Computed values

Within DFT-LDA, CaCo₂O₄ (Cmcm) ((001) biaxial strain, ε = -0.75%) is found to have a longest distance from Co to its first shell of neighbours of 2.041 Å and a strain normal to the (001) plane of 0.689 %.